The removal of one surface atom as Nb(g) on bare Nb(110) following hydrogen adsorption, 13.0 × 10¹⁴ cm⁻² H added (0.92 nm^2 surface supercell) was studied in RPBE//r²SCAN+rVV10 (remark: not checked against measurements; an upper bound), where its removal energy (at the easiest site found, with any ligands taken from the surface) equals 7.98 eV.
the H-abstraction step Mo((CH₃)₃CN)2(N(CH₃)₂)2* → Mo(CH₃C(CH₂)(CH₃)N)((CH₃)₃CN)(N(CH₃)₂)2* + H* on Mo(321) with a NH precoverage of 9.0 per nm² (cell cross-section 1.67 nm^2) was studied in rev-vdW-DF2 (remark: this method missed its lab check on clean surfaces' barriers; the barrier may be far too high, as the path may not begin at the reactant's lowest pose; the search may have missed a lower arrangement of the layer; any barrier to entering the layer is left out), where its energy of the transition state relative to the gas-phase reactant equals 0.15 eV.
Within r²SCAN, a defect pair of aluminum replacing lanthanum and a vacant oxygen site in A-type La₂O₃ (charge 0, at a 4-fold site of O, C1 but nearly Cs symmetry, local vibrational mode: the 2nd highest of 2) (remark: its lab check passed, but had no case like this; may lie within the host's longitudinal optical band) is found to have an isotope shift of the harmonic wavenumber (¹⁸O in place of ¹⁶O at an O 1.85 Å from the defect's Al) of -12.7 cm-1.
Within ωB97X-D3(BJ), gaseous WO(SiHCl2)F3 is found to have a dipole moment of 0.80 D.